At the PBEsol level, CsRh4GeSiAs in No. 47 shows a V/N of 20.0 Å³ per atom.